adsorbate-free Cu (100) facet, surface Cu atom (bonded to 8 Cu, and to 2 Si of the adsorbate; 0.1 Å above the adsorbate-free surface's top heavy atom) beside reacted Si2H6 (split into 2 × SiH3 (on Cu)), areal coverage of 0.99 per square nanometer
functional: PBEsol ΔSCF on r2SCAN+rVV10 geometries
remark: its lab check passed, but had no case like this; other products may be lower
Cu 2p3/2 binding energy (referenced to the Fermi level, calibrated to one measured line): 933.20 eV
copper 2p3/2 core-electron binding energy shift (ΔCEBE) from the same level in the substrate: 0.39 eV